DFT results

We ran DFT-PBE on neutral v_Ir in IrO₆W (P4/mmm) (32-atom supercell, referenced to the pure elements) and found that its formation energy is 9.5 eV.

When a neutral Al vacancy in 2H-CuAlO2 (P63/mmc) (32-atom cell, from the pure elements) is calculated with MACE-MPA-0 (machine-learned potential), the formation energy is 9.0 eV.

When neutral v_Nb (next to 6 Se) in ordered NbS₀.₅Se₁.₅ (P3m1) (24-atom supercell, referenced to the pure elements) is calculated with r2SCAN+rVV10 (remark: doubtful: it includes the strain energy of another functional's geometry), the formation energy is 4.5 eV.

We ran DFT-r2SCAN on neutral v_Ti in Al₂C₂Ta₃Ti (P3m1) (32-atom supercell, referenced to the pure elements) (remark: doubtful) and found that its formation energy is 4.9 eV.

When neutral v_N in B1 HfN (32-atom cell, N-rich growth conditions) is calculated with DFT-r2SCAN (remark: doubtful: it includes the strain energy of another functional's geometry), the formation energy is 3.5 eV.

When a neutral P-on-As antisite (site 2 of 2) in In5P2As2Sb (Cm) (30-atom cell, from the pure elements) is calculated with PET-OMat-S+D3(BJ) (machine-learned potential), the formation energy is 0.0 eV.

When a neutral S vacancy (site 1 of 7) in W4S7Se (P3m1) (48-atom cell, from the pure elements) is calculated with PBE+D3(BJ), the formation energy is 3.6 eV.

We ran DFT-r2SCAN on neutral v_Ni in Ge₂NiPd (Pmn2₁) (32-atom supercell, referenced to the pure elements) (remark: doubtful: it includes the strain energy of another functional's geometry) and found that its formation energy is 1.2 eV.

We ran PET-MAD-S 1.6 (machine-learned potential) on a neutral Mo vacancy in WMoN2 (Cmce) (32-atom cell, from the pure elements) and found that its formation energy is 0.3 eV.

We ran DFT (LDA) on neutral Liᵢ in ordered W₀.₂₅Mo₀.₇₅S₂ (P6̄m2) (48-atom supercell, referenced to the pure elements) (remark: doubtful: it includes the strain energy of another functional's geometry) and found that its formation energy is -0.5 eV.

When a neutral Al vacancy in Ga3AlAs3Sb (Pm) (32-atom cell, from the pure elements) is calculated with DFT-PBEsol (remark: doubtful), the formation energy is 2.7 eV.

When neutral v_Ti in ordered Zr₀.₅Ti₀.₅N (P6̄m2) (36-atom supercell, referenced to the pure elements) is calculated with DFT-PBEsol, the formation energy is 5.1 eV.

We ran PET-OMat-S (machine-learned potential) on neutral v_P (next to 2 Al and 2 In) in AlIn₂P₂Sb (Imm2) (30-atom supercell, referenced to the pure elements) and found that its formation energy is 2.7 eV.

We ran DFT (LDA) on a neutral Te-on-Ge antisite in Sc2Ge2Te5 (P-3m1) (36-atom cell, from the pure elements) (remark: doubtful: it includes the strain energy of another functional's geometry) and found that its formation energy is 1.6 eV.

We ran DFT (LDA) on neutral v_O in O₃Rb₂Sn₂ (R3̄m) (28-atom supercell, referenced to the pure elements) (remark: doubtful: it includes the strain energy of another functional's geometry) and found that its formation energy is 4.3 eV.

We ran PBE+D3(BJ) on neutral v_Cu in vulcanite (CuTe) (32-atom cell, Cu-rich growth conditions) and found that its formation energy is 0.4 eV.